## α-cristobalite SiO2(101) slab bearing 4.9 single silanols (≡Si-OH) per square nanometer of surface, band of the Hf-O stretch of O bonded to Ge and Hf (mixed with the Ge-O stretch of O bonded to Ge and Hf; one mode per cell) at the reacting site after the step Ge-O-H* + HfCl4 → Ge-O-HfCl3* + HCl (earlier: GeCl4 binds at O-H and loses Cl as HCl, then H2O replaces the grafted group's Cl with OH, releasing HCl (three times)), 1.6 nm² surface cell
r2SCAN+rVV10 results
remark: the product may have lower forms
mean internuclear distance r of the bonds taking part in the stretch: 1.920 Å
Cartesian IFC between the bonded atoms in the bond direction: 21.9 eV/Å²
share of the assigned vibration in the band: 49 %

## adsorbate-free Rh(111), band of the antisymmetric Rh-C stretch of C bonded to O and three Rh (mixed with the skeletal bend at C bonded to O and three Rh; skeletal bend at Rh bonded to C and 9 Rh; 2 modes per cell) at the reacting site after the step CoCp(CO)2 → Co(C5H5)(CO)* + CO*, 1.0 nm² surface cell
PBEsol results
remark: the product may have lower forms
mean internuclear distance r of the bonds taking part in the stretch: 2.057 Å

## Si(100)-(2×1), with one H on each dimer atom, band of the Hf-O stretch of O bonded to C and Hf (mixed with the O-C stretch of CH3 bonded to O; 2 modes per cell) at the reacting site after the step Si-H* + Hf(OMe)4 → Si-Hf(OMe)3* + MeOH, 1.2 nm² cell
rev-vdW-DF2 results
remark: the product may have lower forms
mean internuclear distance r of the bonds taking part in the stretch: 1.913 Å

## adsorbate-free Ru(0001), band of the antisymmetric Ru-B stretch of B bonded to three Ru (mixed with the antisymmetric stretch of H bonded to B and Ru; the higher in wavenumber of 2 such; one mode per cell) at the reacting site after the step BH3 → BH2* + H*, 1.0 nm² surface cell
r2SCAN+rVV10 results
remark: the product may have lower forms
mean internuclear distance r of the bonds taking part in the stretch: 2.069 Å
Cartesian IFC between the bonded atoms in the bond direction: 8.1 eV/Å²
share of the assigned vibration in the band: 77 %

## adsorbate-free Mo(110), band of the symmetric Mo-N stretch of NH2 bonded to two Mo (one mode per cell) at the reacting site after the step NH3 → NH2* + H* (NH3 dissociates at a bond to H), 1.1 nm² surface cell
r2SCAN+rVV10 results
remark: the product may have lower forms
mean internuclear distance r of the bonds taking part in the stretch: 2.170 Å
Cartesian IFC between the bonded atoms in the bond direction: 7.6 eV/Å²

## amorphous InGaZnO4 with 6.9 OH/nm², band of the C-H stretch of CH bonded to two C and O (one mode per cell) at the reacting site before the step O-AlMe(OiPr)* + H2O → O-Al(OH)(OiPr)* + CH4 (earlier: AlMe2(OiPr) monomer binds at O-H and loses Me as CH4), 1.2 nm² surface cell
PBEsol results
remark: one small patch, and a learned potential made the glass
mean internuclear distance r of the bonds taking part in the stretch: 1.109 Å

## hydroxylated MgO(111), with 13.1 bridging OH per nm², band of the O-H stretch of hydrogen-bonded OH bonded to three Mg (the lower in wavenumber of 2 such; one mode per cell) at the reacting site after the step O-H* + Hf(NMe2)4 → O-Hf(NMe2)3* + HNMe2, 0.9 nm² cell
PBEsol results
remark: the product may have lower forms
mean internuclear distance r of the bonds taking part in the stretch: 0.996 Å

## (OH + H)/AlN(10-10) at full coverage (one OH atop each surface Al, one H atop each surface N), band of the Al-O stretch of OH bonded to Al (mixed with the motion of the slab's own bonds; one mode per cell) at the reacting site after the step O-H* + Hf(NMe2)4 → O-Hf(NMe2)3* + HNMe2, 0.9 nm² surface cell
PBEsol results
remark: the product may have lower forms
mean internuclear distance r of the bonds taking part in the stretch: 1.751 Å

## bare monoclinic ZrO2(-111), band of the symmetric C-H stretch of CH3 bonded to N (one mode per cell) at the reacting site after the step SiMe3(NMe2) → SiMe3* + NMe2*, 1.3 nm² cell
PBEsol results
remark: the product may have lower forms
mean internuclear distance r of the bonds taking part in the stretch: 1.110 Å

## Ge(100)-p(2×2) (clean, buckled dimers), band of the N-C stretch of CH3 bonded to N (mixed with the N-C stretch of CH2 bonded to C and N; rock of CH3 bonded to C; the highest in wavenumber of 3 such; one mode per cell) at the reacting site after the step Hf(NEtMe)4 → Hf(NEtMe)3* + NEtMe*, 1.3 nm² surface cell
PBEsol results
remark: another conformer than in r2SCAN+rVV10; the product may have lower forms
mean internuclear distance r of the bonds taking part in the stretch: 1.443 Å

## (0001)-oriented β-Si3N4 with 6.0 NH2 and 6.0 NH surface species per nm², band of the antisymmetric C-H stretch of CH3 bonded to N (the lower in wavenumber of 2 such; 2 modes per cell) at the reacting site after the step N-H* + Mo(NtBu)2(NMe2)2 → N-Mo(NtBu)2(NMe2)* + HNMe2, 1.5 nm² surface cell
rev-vdW-DF2 results
remark: the product may have lower forms
mean internuclear distance r of the bonds taking part in the stretch: 1.109 Å

## (OH + H)/GaAs(110) at full coverage (one OH atop each surface Ga, one H atop each surface As), band of the O-H stretch of hydrogen-bonded OH bonded to Ga (one mode per cell) at the reacting site after the step O-H* + MoO2Cl2 → O-MoO2Cl* + HCl, 1.4 nm² surface cell
r2SCAN+rVV10 results
remark: the product may have lower forms
mean internuclear distance r of the bonds taking part in the stretch: 0.970 Å
Cartesian IFC between the bonded atoms in the bond direction: 45.8 eV/Å²
H-bond length d(H···O): 1.93 Å

## bare InAs(110), band of the antisymmetric Si-C stretch of CH3 bonded to Si (mixed with the rock of CH3 bonded to Si; one mode per cell) at the reacting site after the step SiMe3(NMe2) → SiMe3* + NMe2*, 1.6 nm² cell
PBEsol results
remark: the product may have lower forms
mean internuclear distance r of the bonds taking part in the stretch: 1.874 Å

## adsorbate-free W(110), band of the S-C stretch of CH2 bonded to C and S (one mode per cell) at the reacting site after the step EtSH → SEt* + H* (EtSH dissociates at a bond to H), 1.1 nm² surface cell
r2SCAN+rVV10 results
remark: the product may have lower forms
mean internuclear distance r of the bonds taking part in the stretch: 1.849 Å
Cartesian IFC between the bonded atoms in the bond direction: 7.2 eV/Å²

## mixed adlayer of H2S, SH and H on sphalerite-structure ZnS(110), formed by adsorbing one molecule per top-layer Zn and dissociating a third of the molecules, band of the free S-H stretch of hydrogen-bonded SH2 bonded to Zn (mixed with the S-H stretch of SH bonded to Zn; one mode per cell), 1.2 nm² surface cell
PBEsol results
mean internuclear distance r of the bonds taking part in the stretch: 1.360 Å

## hydroxylated (-111)-oriented monoclinic HfO2 surface with 2.3 × 10¹⁴ terminal and 2.3 × 10¹⁴ bridging OH per cm², band of the Hf-O stretch of OH bonded to two Hf (one mode per cell) at the reacting site before the step O-H* + O-MoO2Cl* → (O)2MoO2* + HCl (earlier: MoO2Cl2 binds at O-H and loses Cl as HCl), 1.3 nm² surface cell
PBEsol results
remark: other bonds also changed, which the equation doesn't show
mean internuclear distance r of the bonds taking part in the stretch: 2.087 Å